Simulation summary

gas-phase dissociative ionization e⁻ + SbCl2(NHtBu) → SbCl2⁺ + NHtBu + 2 e⁻ by CCSD(T)//ωB97X-D3(BJ) (remark: not checked against measurements) => thermodynamic energy threshold E_thr at 0 K 11.04 eV
gas-phase dissociative ionization e⁻ + SiEt3Cl → SiEt2Cl⁺ + C2H5 + 2 e⁻ by CCSD(T)//ωB97X-D3(BJ) (remark: not checked against measurements) => thermodynamic energy threshold E_thr at 0 K 10.38 eV